a single Sn adatom at an A step (with a square microfacet) of Ir(111) by transition-state theory on r2SCAN+rVV10 (remark: this method missed its lab check on barriers) => jump rate per path over the step edge to the lower terrace at 25 °C 4.3e+09 s⁻¹, jump rate per path over the step edge to the lower terrace at 100 °C 1.4e+10 s⁻¹, jump rate per path over the step edge to the lower terrace at 250 °C 5.2e+10 s⁻¹
amorphous oxide of In and Zn in the atomic ratio 2:1, O atom (bonded to 3 In; 3.38 Å from the defect) at an O vacancy (charge +2; the missing O was bonded to 3 In; nearest metals In at 2.0 Å, In at 2.5 Å, In at 3.4 Å, In at 3.5 Å and In at 3.7 Å) by HSE06 on r2SCAN geometries (remark: such values missed their lab check; a learned potential made the glass) => ¹⁷O quadrupolar coupling constant C_Q 4.54 MHz
cubic La2O3 in Ia-3, cubic, fluorine-for-oxygen substitution, using elemental reference phases for the atomic chemical potentials by rev-vdW-DF2 with HSE06 band edges (remark: not checked against measurements) => formation energy with the Fermi level at midgap -1.25 eV, favoured charge state with the Fermi energy at the middle of the band gap 1 e
the reactant complex of the gas-phase ligand exchange Ti(N(CH3)2)3Cp + AlH3 → TiH(N(CH3)2)3 + AlH2Cp, singlet by ωB97X-D3(BJ) => Al-C bond distance (bond that forms during the reaction) 3.73 Å, Mayer bond order (MBO) of the Al–C bond created during the reaction 0.00
a-InGaZnO (In:Ga:Zn = 2:3:1), O atom (bonded to 3 Ga at 1.84 to 2.32 Å), quenched structure 4, no defects by r2SCAN with semicore states (remark: such values missed their lab check; a learned potential made the glass) => ¹⁷O quadrupolar coupling constant C_Q 4.96 MHz
uncovered (110) face of molybdenum, band of the skeletal bend at CH bonded to two C and two Mo (mixed with the skeletal bend at C bonded to two C, Mo and N; the higher in wavenumber of 2 such; one mode per cell) at the reacting site after the step aniline → NHPh* + H* (aniline dissociates at a bond to H), lateral cell size 1.1 nm² by r2SCAN+rVV10 (remark: such values missed their lab check in r2SCAN+rVV10; the product may have lower forms) => harmonic frequency ω 558 cm⁻¹
a single Ga adatom on bare cubic TaN(100), distorted by rev-vdW-DF2 (remark: a soft, vacancy-free slab, unlike the real crystal) => minimum adatom–N distance in the ground-state adsorption geometry 2.13 Å, adatom z coordinate at its ground-state site, with the clean surface's topmost atom at z = 0 1.61 Å, Bader charge in the ground-state adsorption site -0.02 e, magnitude of the Hirshfeld atomic spin population N↑ − N↓ of the adatom at the minimum-energy site 0.00 Bohr magnetons
bixbyite In2O3 in Ia-3, Ti on In's site next to interstitial O, charge +2, spin 1/2, on the In site with 6 O at a mean 2.19 Å, about C1 symmetry, nucleus: In with 6 O at 2.09 to 2.27 Å, 2.27 Å from the atom with the most spin by PBEsol on HSE06 geometries (remark: the isotropic part lacks core polarization) => indium-115 isotropic HFC constant -23.9 MHz, ¹¹⁵In dipolar hyperfine coupling T (A∥ = A_iso + 2T) 0.53 MHz
gaseous ReI2, name: rhenium diiodide by binary-encounter-Bethe (BEB) theory on G0W0 levels//ωB97X-D3(BJ) (remark: not checked against measurements) => peak value of the total electron ionisation cross-section Q_ion 17.2 Å², electron energy at the ionization cross section maximum 54 eV
hydroxylated α-cristobalite SiO2(101) (single silanols, 4.9 OH/nm²), band of the O-H stretch of hydrogen-bonded OH bonded to Si (one mode per cell) at the reacting site after the step O-SiMe3* + MoO2Cl2 → O-MoO2Cl* + SiMe3Cl (earlier: SiMe3(NMe2) binds at O-H and loses NMe2 as HNMe2), lateral cell size 1.6 nm² by DFT (PBEsol) (remark: the product may have lower forms) => mean internuclear distance r of the bonds taking part in the stretch 0.992 Å
a-Ga2O3, Ga atom (bonded to 4 O; 3.85 Å from the defect) at an O vacancy (charge 0; the missing O was bonded to 4 Ga; nearest metals Ga at 2.0 Å, Ga at 2.1 Å, Ga at 2.3 Å, Ga at 2.3 Å and Ga at 3.1 Å) by DFT (r2SCAN) (remark: not checked against measurements; a learned potential made the glass; with the core hole its sign may differ) => initial-state Ga 1s core-level binding energy shift relative to the Ga average in the defect-free film 0.32 eV, initial-state Ga 1s core-level shift (CLS) from the same atom's binding energy in the pristine structure -0.02 eV
ordered Sc0.125Al0.875N in Cm, monoclinic, interstitial arsenic, chemically ordered alloy by r2SCAN with HSE06 band edges (remark: a lower state may be missing; the guest may have taken a host atom's site; the host's gap may be too narrow; not converged with the cell's size) => (3-/1-) charge transition level below the CBM 0.34 eV